First-principles data

rev-vdW-DF2 gives a (103)-oriented surface of ZrAl3 (zirconium trialuminide) (I4/mmm) (outer planes as cut: Zr/Al/Zr/Al at depths of 0.0/0.5/0.9/1.3 Å, axes: 4.0 × 4.0 × 17.3 Å) (remark: not checked against measurements) an electron work function of 3.63 eV. In the lab, ZrAl3 (phase not stated) shows a work function of 3.31 eV (1400 K, approximate).